First-principles data

When a vacancy on the oxygen sublattice (V_O) in anti-CdCl2-type cesium oxide is calculated with DD-RSH-CAM (remark: further charges may be stable), the transition level above valence band (+2/+1) is 2.00 eV, the transition level below conduction band (+2/+1) is 1.43 eV, the transition level above valence band (+1/0) is 2.96 eV and the transition level below conduction band (+1/0) is 0.48 eV.